First-principles data

r2SCAN predicts that a (11-20) slab of trigonal PtNiAl$_{3}$ [P3m1, No. 156] (4.1 Å film) has a density of states within about 0.2 eV of the Fermi level of 0.610 states/eV per atom.
LDA gives a thin (100)-oriented layer of YPd$_{2}$Ga (about 7 Å thick) a density of states within about 0.2 eV of the Fermi level of 0.625 states/eV per atom.